Sb2RuAlO6 (C2/m, monoclinic) by PET-OMat-S (machine-learned potential) => lowest optical phonon frequency at Γ (imaginary shown as negative) -322.7 cm^-1
GeSi7C8 (P3m1) by DFT (PBE) => CBM effective mass 0.36 mₑ